Computed values

1. trigonal Sn3Si3C4Ge2 (P3m1): r2SCAN meta-GGA density of states within about 0.4 eV of the Fermi level 0.122 states/eV per atom
2. tetragonal PdNi2Zn (P4/mmm): LDA (VWN) calculated band gap 0.0 eV
3. orthorhombic SNF3 (Pnma), pressurized to 4 GPa: v2-sregTM mean electron effective mass 0.71 m_e
4. tetragonal GeSi3 (P-4m2): DFT-LDA (remark: doubtful: it includes the strain energy of another functional's geometry) formation energy 0.0 eV/atom
5. trigonal RbK5P2 (P3m1): PET-OMat-S (machine-learned potential) bulk modulus 13 GPa
6. trigonal HfNbPtS6 (P3m1), (0001) biaxial strain, ε∥ = -4.5%, ε⊥ = 0: HSE06+D3(BJ) density of states within about 0.2 eV of the Fermi level 0.172 states/eV per atom
7. cubic MoNi7 (Fm-3m), biaxial ε∥ = -1.5%, (001) plane: EAM (force field) volume 11 Å³/atom
8. cubic Na2Se (disodium selenide) (Pn-3m): DFT (PBEsol) elastic constant C11 11.66 GPa, elastic constant C12 14.99 GPa, elastic constant C44 2.75 GPa